Simulation summary

Compound	System	Functional	Remark	Result
2×1 reconstruction of the clean Si(001) surface	reaction H2O(g) → OH* + H* (dissociative adsorption; OH goes to the Si atom and H to the Ge atom) at the two atoms of one dimer (bare Si and bare Ge), slab model with a 2.36 nm² lateral cell	RPBE//r2SCAN+rVV10	r2SCAN+rVV10 missed its lab check on barriers	surface reaction barrier from the adsorbed reactant, E_act 0.61 eV; transition-state energy relative to the separated reactants 0.17 eV; reverse activation barrier Ea(rev) 1.76 eV
Si(100)-(2×1) with H-Si-Si-H surface dimers (one H per dimer atom)	reaction MoO2Br2 → MoOBr2(H)* + O* (in which its Mo-O bond parts, with what it took from the surface in brackets), 1.18 nm² of surface per supercell	HSE06-D3(BJ)//r2SCAN+rVV10	r2SCAN+rVV10 missed its lab check on barriers	ETS − EIS, with the adsorbed state as initial state (IS) 0.95 eV; transition-state energy relative to the separated reactants 0.24 eV; maximum barrier from a local minimum on the reaction path 0.83 eV
a-SiO2 with a surface OH coverage of 4.1 per nm²	reaction O-H* + SnCl4 → O-SnCl3* + HCl, 1.45 nm² of surface per supercell	r2SCAN+rVV10	this method missed its lab check on barriers; a lower path may exist; one patch of a glass that a learned potential made; the slab has a lower form	ETS − EIS, with the adsorbed state as initial state (IS) 0.72 eV; transition-state energy relative to the separated reactants 0.02 eV
a-Al2O3 with a surface OH coverage of 7.2 per nm²	reaction C2H5O* + H2 → C2H6O + H* at a full inhibitor layer of iodoethane (bound by EtI + H* → C2H5* + HI; 4.5 per nm²), 1.11 nm² of surface per supercell	r2SCAN+rVV10	this method missed its lab check on layers' densities and losses; a lower path may exist; one patch of a glass that a learned potential made; the slab has a lower form	ETS − EIS, with the adsorbed state as initial state (IS) 1.66 eV; transition-state energy relative to the separated reactants 1.54 eV
pristine monoclinic HfO2(001)	etch step *HfCl + HCl(g) → *HfCl-Cl + H (on 1 O) (HCl splitting its H-Cl bond; once the site has reacted with 1 HCl), periodic surface cell, 1.06 nm² in area	rev-vdW-DF2//r2SCAN+rVV10	not checked against measurements; the surface is metastable, as it has a lower form	forward activation barrier starting from the adsorbed reactant 0.09 eV; transition-state energy relative to the separated reactants -0.12 eV; barrier height for the reverse reaction 0.75 eV; overall energy barrier (largest energy rise from any state to any later state) 0.09 eV
β-Si3N4(0001) with mixed OH/NH termination (6.0 and 6.0 groups per nm², respectively)	reaction OH* + Hacac → acac* + H2O (Hacac = acetylacetone (enol)), 1.50 nm² of surface per supercell	rev-vdW-DF2//r2SCAN+rVV10	r2SCAN+rVV10 missed its lab check on barriers; the slab has a lower form	ETS − EIS, with the adsorbed state as initial state (IS) 2.07 eV; transition-state energy relative to the separated reactants 1.37 eV